formula & case & method & remark & Fermi-referenced Mo 3d5/2 XPS binding energy calibrated to a single measured peak [eV] & Mo 3d5/2 relative binding energy (substrate line set to zero) [eV] \\
\hline
clean Mo(110) & surface Mo atom (bonded to 10 Mo, and to 2 Si of the adsorbate; 0.1 Å above the adsorbate-free surface's top heavy atom) beside intact adsorbed Si2H6, adsorbed at a surface density of 0.89 × 10¹⁴ per cm² & PBEsol ΔSCF on r2SCAN+rVV10 geometries & its lab check passed, but had no case like this; partly dissociated, with a bond stretched by over 18%; at best metastable, as a reacted form is lower & 227.65 & -0.25 \\